| compound | space group | system | theory | remark | result |
|---|---|---|---|---|---|
| rubidium copper trichloride | I4/mmm | neutral O_{i}, 30-atom supercell, referenced to the pure elements | r2SCAN meta-GGA | doubtful: the cells may be in different spin or electronic states, so their differences needn't come from the stated change | formation enthalpy 0.67 eV |
| Cu4MnZr | F-43m | - | DFT (PBEsol) | - | ν (Hill average) 0.311; polycrystalline longitudinal elastic wave velocity v_l 5.270 km s⁻¹; speed of sound (shear waves, polycrystal) 2.758 km s⁻¹; Debye temperature Θ_D from the average sound velocity 387.0 K |
| ordered In0.75Al0.25As0.25Sb0.75 | P3m1 | - | HSE06 hybrid DFT | - | density of states within about 0.4 eV of the Fermi energy 0.037 states/eV per atom |
| CuGe4Ni2 | R-3m | - | r2SCAN meta-GGA | - | ΔH_f -0.10 eV atom⁻¹ |